Calculated properties

Compound; Space group; Case; Theory; Magnetic moment on the Ru atom [μB]
Cu; Fm-3m; Ru-Ru pair (Ru on Cu's site), 108-site supercell, 4.39 Å apart, on lattice sites 4.37 Å apart, sharing 2 host neighbours; r²SCAN; 0.00